Pd6AlCd (P4/mmm) | r²SCAN (remark: doubtful: the cell and its end members may not have kept one structure) | enthalpy of mixing ΔH_mix from the Pm-3m end members Pd3Cd and Pd3Al: 5.144 meV atom⁻¹